crystal  space group  theory  remark  ratio of bulk modulus to shear modulus  speed of sound (longitudinal) [km/s]  transverse acoustic velocity [km/s]  Debye velocity [km/s]  TD [K]  κL,min [W/m·K]
Sn3Co2S3  #148  r2SCAN  -  1.45  5.51  3.30  3.65  408  0.95
ZrGeF6  #13  r²SCAN+rVV10  -  2.24  3.98  2.11  2.36  298  0.82
VRh4Zn3  R-3m  r2SCAN  metallic, and in good metals electrons carry most of the heat  2.56  5.60  2.84  3.18  400  1.1
RhCo4  #87  r2SCAN  metallic, and in good metals electrons carry most of the heat  2.19  5.98  3.18  3.56  466  1.3